DFT results

Pt2YCa [No. 225], Au replacing Pt, site fraction 1/16 | DFT-LDA | density of states within about 0.4 eV of the Fermi energy 0.457 states/eV per atom